{"formula": "Sr2RhAg2", "sg": "C2/m", "xc": "DFT (r2SCAN)", "resistivity times mean free path along worst axis [×10⁻¹⁶ Ω m²]": 40.3}
{"formula": "Ca₂Rh₂As", "sg": "C2/c", "xc": "DFT (r2SCAN)", "resistivity times mean free path along worst axis [×10⁻¹⁶ Ω m²]": 89.8}
{"formula": "Pt₂RhGa", "sg": "Fmmm", "xc": "DFT (r2SCAN)", "resistivity times mean free path along worst axis [×10⁻¹⁶ Ω m²]": 17.2}
{"formula": "La₆Ir₃As", "sg": "P2₁/m", "xc": "DFT (r2SCAN)", "resistivity times mean free path along worst axis [×10⁻¹⁶ Ω m²]": 62.2}
{"formula": "Ti₃Nb₃Ge₂Si", "sg": "P6̄2m", "xc": "DFT (r2SCAN)", "resistivity times mean free path along worst axis [×10⁻¹⁶ Ω m²]": 41.5}
{"formula": "Pd₈AuSb₂", "sg": "C2/m", "xc": "DFT (r2SCAN)", "resistivity times mean free path along worst axis [×10⁻¹⁶ Ω m²]": 16.2}
{"formula": "Ba₂Pt₈As", "sg": "Amm2", "xc": "DFT (r2SCAN)", "resistivity times mean free path along worst axis [×10⁻¹⁶ Ω m²]": 36.8}
{"formula": "CaCuGa", "sg": "C2/m", "xc": "DFT (r2SCAN)", "resistivity times mean free path along worst axis [×10⁻¹⁶ Ω m²]": 22.4}
{"formula": "EuMnRhGe2", "sg": "I-4m2", "xc": "DFT (r2SCAN)", "resistivity times mean free path along worst axis [×10⁻¹⁶ Ω m²]": 34.6}
{"formula": "TiNbMo2", "sg": "P4/mmm", "xc": "DFT (r2SCAN)", "resistivity times mean free path along worst axis [×10⁻¹⁶ Ω m²]": 5.01}
{"formula": "Ca₂Pt₄AuSi₃", "sg": "P4̄m2", "xc": "DFT (r2SCAN)", "resistivity times mean free path along worst axis [×10⁻¹⁶ Ω m²]": 21.9}
{"formula": "ScTi₃", "sg": "Pmmn", "xc": "DFT (r2SCAN)", "resistivity times mean free path along worst axis [×10⁻¹⁶ Ω m²]": 19.7}
{"formula": "Ti2V3Ru", "sg": "R-3m", "xc": "DFT (r2SCAN)", "resistivity times mean free path along worst axis [×10⁻¹⁶ Ω m²]": 18.2}
{"formula": "Hf₂Ta₄C₃P₃", "sg": "C2/c", "xc": "DFT (r2SCAN)", "resistivity times mean free path along worst axis [×10⁻¹⁶ Ω m²]": 26.4}
{"formula": "Ca₄Ag₂ZnGa", "sg": "R3̄m", "xc": "DFT (r2SCAN)", "resistivity times mean free path along worst axis [×10⁻¹⁶ Ω m²]": 17.4}
{"formula": "Ba₂MgSn₃", "sg": "Cm", "xc": "DFT (r2SCAN)", "resistivity times mean free path along worst axis [×10⁻¹⁶ Ω m²]": 353}
{"formula": "YHf₅N₆", "sg": "C2/m", "xc": "DFT (r2SCAN)", "resistivity times mean free path along worst axis [×10⁻¹⁶ Ω m²]": 9.84}
{"formula": "Ti₂FeIr₂CuAl₂", "sg": "P4̄m2", "xc": "DFT (r2SCAN)", "resistivity times mean free path along worst axis [×10⁻¹⁶ Ω m²]": 17.0}
{"formula": "YPt₅Ge", "sg": "P4/mmm", "xc": "DFT (r2SCAN)", "resistivity times mean free path along worst axis [×10⁻¹⁶ Ω m²]": 33.9}
{"formula": "MgCu₂Zn₉", "sg": "P6/mmm", "xc": "DFT (r2SCAN)", "resistivity times mean free path along worst axis [×10⁻¹⁶ Ω m²]": 10.5}
{"formula": "VPd₆Pt₂", "sg": "Fmmm", "xc": "DFT (r2SCAN)", "resistivity times mean free path along worst axis [×10⁻¹⁶ Ω m²]": 10.3}
{"formula": "YScAg₂Ge₂", "sg": "P3m1", "xc": "DFT (r2SCAN)", "resistivity times mean free path along worst axis [×10⁻¹⁶ Ω m²]": 164}
{"formula": "Sr₃Au₂In₉", "sg": "Immm", "xc": "DFT (r2SCAN)", "resistivity times mean free path along worst axis [×10⁻¹⁶ Ω m²]": 27.5}
{"formula": "YSc2", "sg": "R-3m", "xc": "DFT (r2SCAN)", "resistivity times mean free path along worst axis [×10⁻¹⁶ Ω m²]": 71.4}